{"formula": "InP (indium phosphide)", "case": "Be–N complex (Be(In)–N(P)), charge +2, Cs symmetry, local vibrational mode: the 2nd highest of 9 found about its light atoms", "xc": "r²SCAN", "harmonic wavenumber shift Δν for ¹⁵N-for-¹⁴N substitution at the defect's nitrogen atom [cm^-1]": -7.6}
{"formula": "cubic Y2O3", "sg": "Ia-3", "case": "interstitial H next to interstitial O, charge +1, C1 symmetry, local vibrational mode: the 2nd highest of 4, a bend or wag of H across its bond to O", "xc": "r²SCAN", "remark": "the structure may be metastable in r2SCAN", "harmonic frequency shift on replacing the defect's hydrogen with deuterium [cm^-1]": -260.0, "harmonic isotopic frequency ratio ω_H/ωD (D substituted for the H atom of the defect)": 1.368, "harmonic isotopic shift on replacing ¹⁶O with ¹⁸O at a site 0.99 Å from the defect's H [cm^-1]": -1.2}
{"formula": "Ge", "case": "F–O complex (Fᵢ–Oᵢ), at the measured lattice, charge -1, Cs symmetry, local vibrational mode: the highest of 2, an asymmetric Ge-O-Ge stretch", "xc": "r²SCAN", "remark": "the cell may be too small", "change in harmonic vibrational frequency upon ¹⁸O labeling of the ¹⁶O atom of the defect [cm^-1]": -42.4}
{"formula": "GaN (gallium nitride)", "case": "B–S complex (B(Ga)–S(N)), charge +1, Cs symmetry, local vibrational mode: the highest of 8", "xc": "r²SCAN", "¹¹B→¹⁰B isotope shift of the harmonic frequency for the defect's B atom [cm^-1]": 23.8}